{"compound": "Al", "space_group": "R-3m, no. 166", "system": "(0001) face, thickness t = 14.0 Å", "observed": "bulk Al (Fm-3m): band gap 0 eV (a metal, no gap)", "method": "HISS", "calculated band gap Eg [eV]": 0.00}
{"compound": "CaLa2Ru", "space_group": "C2/m", "method": "HSE12", "calculated band gap Eg [eV]": 0.00}